Calculated properties

Calculations on an O atom (bonded to 2 In, 1 Ga and 1 Zn; 3.44 Å from the defect) at interstitial H (charge -1; as a hydroxyl; nearest metals Zn at 2.3 Å, In at 2.5 Å, In at 2.6 Å, In at 2.7 Å and In at 2.9 Å) in melt-quenched amorphous InGaZnO4 (quench rate 270 K/ps) with DFT (r2SCAN) (remark: not checked against measurements; a learned potential made the glass; metals trap two of the electrons, and in HSE06 such forms are almost never as stable as charge +1; without the cell's charged background, about 0.2 eV higher per unit of positive charge; with the core hole its sign may differ) yield an initial-state contribution to the O 1s binding energy shift from the average over O atoms in the defect-free film of -0.55 eV and an initial-state contribution to the O 1s binding energy shift, referenced to the same atom with no defect present of 0.01 eV. With PBE0-D3(BJ), we obtain for gaseous Zn(NMe2) a μ of 0.40 D, a HOMO energy, E_HOMO of -5.56 eV, a calculated frontier orbital energy gap of 2.89 eV, an E_ZPVE of 210.8 kJ/mol, a standard entropy S° at 298 K of 327 J/(mol K) and a harmonic ν̃ of the most intense IR band of 2951 cm^-1. Calculations on HI adsorbed on the (10-12) facet of NbSi2 with Si as the terminating layer with optB88-vdW//rev-vdW-DF2 (remark: the same calculation in rev-vdW-DF2 missed its lab check) yield a surface binding energy of the adsorbate, Eb (negative if bound) of -0.38 eV. With CCSD(T)//ωB97X-D3(BJ), we obtain for dissociative electron attachment to gas-phase CFClI2 yielding I⁻ and CFClI (remark: not checked against measurements) a thermochemical threshold at 0 K of -1.12 eV. With transition-state theory with Eckart tunneling on ωB97M-V//ωB97X-D3(BJ), we obtain for the gas-phase abstraction pathway from GeCl2 + SiH3 to GeCl + SiH3Cl (remark: overstated, as the saddle lies below the reactants) a log₁₀[k∞(100 °C)/(cm³ molec⁻¹ s⁻¹)] of -9.4, a log₁₀[k∞(200 °C)/(cm³ molec⁻¹ s⁻¹)] of -9.9, a log₁₀[k∞(300 °C)/(cm³ molec⁻¹ s⁻¹)] of -10.4 and a log₁₀[k∞(400 °C)/(cm³ molec⁻¹ s⁻¹)] of -10.8. Calculations on Sn substituting for Si at the (011) twin boundary in C54 TiSi2 (0.88 solute atoms per nm², with a the shortest axis and c the longest) with LAK + Landauer transport (remark: the same calculation in r2SCAN missed its lab check on pure metals' clean boundaries; may not be converged) yield a ΔRA relative to the clean boundary of 0.028 fΩ m², an AR of 0.842 fΩ m², a R̄ of 34.1 % and a Landauer conductance per unit cross-sectional area of 0.4053 ×10¹⁵ S/m². With DFT (r2SCAN), we obtain for Cu_i diffusion in monoclinic hafnium oxide (P2_1/c) (path: the lowest for long-range travel within one plane, charge +1) (remark: not checked against measurements) a migration energy of 1.87 eV, a migration volume (positive if pressure raises the barrier) of 7.0 Å^3, a dE_m/dε for in-plane biaxial strain, (001) plane (ε > 0 in tension) of -117 meV/% and a dE_m/dε (uniaxial stress ∥ [100], tensile ε > 0) of -37 meV/%. With DFT (PBEsol), we obtain for perovskite BaTiO3 with 2 Al substituting for Ti and 1 O vacancy per 8 formula units (most favorable arrangement found, cell and ions relaxed, space group P4mm, referred to pseudo-cubic axes a ≤ b ≤ c) (remark: the same calculation in r2SCAN+rVV10 missed its lab check; the cell is polar, so this may be a frozen ferroelectric's response) an ω_soft (E ∥ a) of 109 cm^-1, a soft-mode frequency (E ∥ b) of 109 cm^-1, a soft-mode frequency along the c axis of 165 cm^-1, a proportion of the ionic dielectric response along a arising from the soft phonon of 0.80, a fractional soft-mode contribution to ε_ion along b of 0.80 and a fraction of the c-axis ionic permittivity due to the soft mode of 0.38. Calculations on the gas-phase electron-impact dissociative ionization e + AlClBr2 → AlBr2⁺ + Cl + 2e with CCSD(T)//ωB97X-D3(BJ) (remark: not checked against measurements) yield a thermochemical threshold at 0 K of 12.45 eV. With DFT (PBEsol), we obtain for Cu6 cluster adsorbed on the bare WC(0001) surface with W termination (lowest-energy structure found, unreacted with the surface) (remark: the same calculation in r2SCAN+rVV10 missed its lab check; a larger cell may hold a lower, longer shape) an energy gain per atom on clustering of isolated adatoms (positive if clustering is favorable) of 0.27 eV, an energy required to detach a single atom from the cluster onto the bare surface as an isolated adatom of 0.33 eV, an energy per atom relative to the bulk metal of 0.06 eV, an E_bind per atom, free-atom reference (positive = stable) of 4.02 eV, a binding energy relative to separate adsorbed clusters of 4 and 2 atoms (positive if bound) of 0.66 eV and a binding energy relative to separate adsorbed clusters of 3 and 3 atoms (positive if bound) of 0.56 eV. With DLPNO-CCSD(T)/CBS//B3LYP-D4 plus ωB97M-V/SMD solvation with no outer waters and a literature proton hydration energy, we obtain for the aqueous equilibrium [WO2(OH)2(H2O)2] ⇌ [WO3(OH)]⁻ + 2 H2O + H⁺ (remark: the same calculation in ωB97M-V/SMD missed its lab check; the method's mean absolute error on like measurements is 4.4 log units) a dissociation constant (pKa, 25 °C) of 0.5. With DFT (r2SCAN), we obtain for tetragonal ZrO2 (P42/nmc) with cation sites 3.12% occupied by Si and O sites 3.12% vacant, uncompensated (relaxed lattice parameters and positions (zero stress), one Zr31SiO62 SQS, no configurational averaging) (remark: not checked against measurements) a calculated VBM–CBM gap (counting any defect levels) of 1.44 eV.